Calculated properties

When the etch reaction ZnO(s) + 2 HCl(g) + PMe3(g) → ZnCl2(PMe3)(g) + H2O(g) of bulk ZnO (P63mc) is calculated with ωB97M-V//r2SCAN+rVV10 (remark: only r2SCAN+rVV10 has a lab check's verdict), the total reaction energy per atom removed is -1.00 eV. We ran PBE0-D3(BJ) on the gas-phase reaction SnH3I → SnH2 + HI (remark: not checked against measurements) and found that its reaction enthalpy at 298 K is 188.4 kJ mol⁻¹ and its entropy change of the reaction at 298 K and 1 bar is 140 J/(mol K). When ZB GaN containing 6.25% boron (cation basis) (zero external stress, random alloy modelled by one Ga45B3N48 SQS) is calculated with HSE06 on r2SCAN+rVV10 geometries (remark: this method missed its lab check), the calculated E_gap (counting any defect levels) is 3.24 eV. We ran RPBE//rev-vdW-DF2 on adsorbed CH3CH2CH2CH on Al-terminated Al3Ti(110) (remark: the same calculation in rev-vdW-DF2 missed its lab check) and found that its formation energy w.r.t. CH4(g) + H2(g) is 3.90 eV. We ran DFT (r2SCAN) on a Ga atom (with a share of the trapped electrons; neighbours O at 1.89, 1.89 and 1.99 Å; nearest metal Zn at 2.50 Å; 1.43 Å from the defect) at an O vacancy holding one H (charge -1; as H on metal; the missing O was bonded to 2 Ga and 1 Zn; nearest metals Zn at 1.4 Å, Ga at 1.4 Å, Ga at 2.0 Å, Zn at 3.4 Å and Zn at 3.7 Å) in amorphous phase of InGaZnO4 (3 K/ps quench) (remark: such values missed their lab check; a learned potential made the glass; it may ionize in a larger cell; metals trap two of the electrons, and in HSE06 such forms are almost never as stable as charge +1) and found that its ⁷¹Ga C_Q is -23.8 MHz and its ηQ is 0.74. We ran DFT (r2SCAN) on Tl segregated at the Σ7 (321)[-111] symmetric tilt grain boundary in fcc Au (X_Au substitutional at the GB, distance to GB plane 3.7 Å, one X atom per 0.95 nm²) (remark: this method missed its lab check) and found that its ΔE_seg (bulk Au substitutional reference, negative = exothermic segregation) is -0.15 eV. We ran r2SCAN-D4//ωB97X-D3(BJ) on the removal of one fluorine atom from an isolated SF3Cl molecule to leave SF2Cl (remark: not checked against measurements) and found that its BDE(0 K) is 3.66 eV. We ran PBEsol ΔSCF on r2SCAN+rVV10 geometries on an O atom (bonded to C, and to 2 Mo of the surface) of intact adsorbed hexafluoroacetylacetone (enol) on clean Mo(110) (areal coverage of 0.89 per square nanometer) (remark: its lab check passed, but had no case like this) and found that its O 1s core-level binding energy relative to EF (calibrated against one experimental peak) is 531.59 eV. We ran rev-vdW-DF2//r2SCAN+rVV10 on the reaction Mo(CO)6 → Mo(CO)5* + CO at a full inhibitor layer of hexanethiol (bound by HexSH + OH* → C6H13S* + H2O; 4.5 per nm²) on amorphous Al2O3 with 7.2 OH per nm² (1.11 nm² cell) (remark: not checked against measurements; from a constrained structure, not a true saddle; one patch of a glass that a learned potential made; the slab has a lower form) and found that its apparent barrier (transition state vs. separated reactants) is 4.82 eV and its energy barrier with respect to the adsorbed state is 5.19 eV. We ran a mean-field microkinetic model on r2SCAN+rVV10//rev-vdW-DF2 (worse than guessing on published processes) on thermal ALD of Rh on Rh(111) from Rh(acac)(CO)2, then N2H4 (doses: 10 Pa for 2 s then 100 Pa for 10 s, with 5 s purges, acac: acetylacetonate) (remark: this model missed its lab check; the model has no sink for the precursor's carbon, so any that stays limits growth; the slab's lower magnetic state isn't used; unlimited, CVD-like growth from an endless supply of gas, with solid C favoured) and found that its net Rh GPC at 400 °C is 20 atoms/nm². When a Zn atom (bonded to 4 O; 3.41 Å from the defect) at an O vacancy holding two H (charge 0; as two H on metals; the missing O was bonded to 1 In, 1 Ga and 1 Zn; nearest metals Zn at 1.5 Å, Ga at 2.0 Å, In at 2.2 Å, Ga at 2.8 Å and Zn at 3.7 Å) in amorphous 2:1:1 indium-gallium-zinc oxide is calculated with HSE06 on r2SCAN geometries (remark: such values missed their lab check; a learned potential made the glass), the ⁶⁷Zn quadrupole coupling constant (C_Q) is -25.3 MHz. We ran rev-vdW-DF2 on r2SCAN+rVV10 geometries on one Ga atom on unsupported monolayer h-BN with a hole formed by removing one N and its three neighbours, its 6 rim atoms replaced with O (remark: the same calculation in r2SCAN+rVV10 missed its lab check) and found that its Eb at the lowest-energy site, relative to the free atom (positive = bound) is 0.40 eV, its energy of the transition state for crossing the sheet, with the free atom as zero is 0.04 eV, its energy relative to an adatom on the pristine sheet at its deepest site is -0.09 eV and its transition-state energy for passing through the sheet, relative to an adatom on the pristine sheet is 0.35 eV. We ran r2SCAN+rVV10//rev-vdW-DF2 on the elementary step Ta(NH3)I* → Ta(NH2)I* + H* on the N-terminated (10-11) surface of ε-phase TaN (remark: this method puts whole depositions too far uphill) and found that its ΔrE for separately adsorbed species is -1.57 eV. When a Ga atom (bonded to 5 O; 2.75 Å from the defect) at an O vacancy (charge +2; the missing O was bonded to 1 In and 2 Ga; nearest metals Ga at 2.1 Å, In at 2.3 Å, Ga at 2.8 Å, In at 3.4 Å and Ga at 3.4 Å) in amorphous In-Ga oxide (In:Ga = 3:1) is calculated with LAK on r2SCAN geometries (remark: such values missed their lab check; a learned potential made the glass; includes a lasting rearrangement of the glass), the ⁷¹Ga C_Q is 31.5 MHz. We ran DFT (r2SCAN) on InP (F-43m) (compressed along the [111] axis, cell otherwise free to relax) and found that its E_strain at 12% compressive strain is 130.7 meV atom⁻¹, its E_strain at 14% compressive strain is 177.0 meV atom⁻¹, its E_strain at 16% compressive strain is 229.4 meV atom⁻¹, its E_strain at 18% compressive strain is 287.3 meV atom⁻¹, its E_strain at 20% compressive strain is 350.3 meV atom⁻¹ and its E_strain at 22% compressive strain is 417.2 meV atom⁻¹. We ran transition-state theory on optB88-vdW//r2SCAN+rVV10 on the reaction C3H9OSi* + H2 → C3H10OSi + H* at a full inhibitor layer of (dimethylamino)trimethylsilane (bound by SiMe3(NMe2) + H* → SiC3H9* + C2H7N; 2.7 per nm²) on amorphous WO3 with 4.1 × 10¹⁴ OH/cm² (model of W native oxide) (1.46 nm² supercell, gas pressure 10 Pa) (remark: r2SCAN+rVV10 missed its lab check on layers' densities and losses; one patch of a glass that a learned potential made; with estimated vibrations) and found that its log10 of the first-order rate constant for reaction of the adsorbed species, in s⁻¹, at 250 °C is -12.6. When wurtzite-structure ZnO with 50% of its cation sites occupied by Mg ((0001) growth plane, -1% biaxial strain, one quasi-random Zn24Mg24O48 simulation cell, free of domain walls) is calculated with r2SCAN+rVV10 (remark: not checked against measurements), the piezoelectric tensor element e33 is 1.36 C/m², the piezoelectric tensor element e31 is -0.70 C/m², the piezoelectric tensor element e15 is -0.51 C/m² and the thin-film piezoelectric stress constant e31,f (clamped) is -1.41 C/m². We ran hybrid DFT (HSE06) on wurtzite Ga0.75Sc0.25N with Al on 33.3% of the cation sites (stress-free, one quasi-random Ga20Al16Sc12N48 cell) (remark: not checked against measurements) and found that its piezoelectric coupling coefficient kt^2 is 10.3 %. When the gas-phase reaction Cu(nacnac)(NMe3) → Cu(nacnac) + NMe3 (nacnac: N,N'-dimethyl-2,4-pentanediiminato) is calculated with a collision-limit estimate on ωB97M-V//PBE0-D3(BJ) (remark: not checked against measurements), the log10(k∞,max/s⁻¹) at 200 °C is 9.6, the log10(k∞,max/s⁻¹) at 300 °C is 11.1 and the log10(k∞,max/s⁻¹) at 400 °C is 12.2. We ran r2SCAN-D4//ωB97X-D3(BJ) on the gas-phase dissociative electron attachment e⁻ + NBr2 → NBr⁻ (as loosely held pieces) + Br (remark: not checked against measurements) and found that its thermodynamic energy threshold E_thr at 0 K is 0.49 eV. We ran r2SCAN+rVV10 on ferroelectric orthorhombic (Pca2_1) Hf0.5Zr0.5O2 with 3.12% uncompensated oxygen vacancies (per O site) (fully relaxed, one Hf16Zr16O62 special quasirandom structure (SQS), single-domain, x_1 along the long axis and x_3 along P, with P referenced to fluorite) and found that its clamped-ion term e33^(0) is 0.65 C/m², its ionic contribution to the piezoelectric coefficient e33 is -2.49 C/m² and its elastic stiffness coefficient C33, clamped-ion contribution is 420 GPa. When the wet-etch step in which aqueous HF2⁻ breaks the Ge-Si bond of the SiGe cluster model Ge(SiH3)2(OH)-SiH3 (3 extra explicit H2O, [etchant] = 1 M, direct route, no adduct) is calculated with PBE0-D3(BJ)/SMD//B3LYP-D4 (remark: this method missed its lab check; a structure keeps a stray imaginary mode), the ΔG‡ relative to separated reactants (Ge–F forming, Ge–Si breaking, 2 H transfers, 25 °C) is 153.1 kJ mol⁻¹. We ran DFT (r2SCAN) on ZnO (P63mc) at a doping level of 2.6×10²¹ cm⁻³ (6.25% substitution of Zn by Zr) (periodic charge-neutral doping, pristine r2SCAN lattice constants, SOC not included) (remark: the same calculation in HSE06 missed its lab check) and found that its calculated bandgap shift of the undoped host with the same number of added electrons and a uniform compensating background is -0.115 eV, its upward shift of the absorption onset energy (pristine host, same electron density, uniform neutralising background) is 2.667 eV, its optical effective mass for the same electron doping modelled by a uniform neutralising background instead of dopants is 0.705 m_e and its unscreened free-carrier plasma energy of the undoped crystal with as many electrons and a uniform neutralising background is 3.22 eV. We ran hybrid DFT (HSE06) on Pca2₁ ZrO2 with Ca on 3.12% and Nb on 6.25% of the cation sites (zero external stress, random alloy modelled by one Zr29Nb2CaO64 SQS) and found that its mean static dielectric constant at fixed strain is 25.9, its low-frequency dielectric constant along [100], the long axis, at constant strain is 21.7, its ε22^S (static) is 28.4 and its clamped static relative permittivity along the polar axis c is 27.6.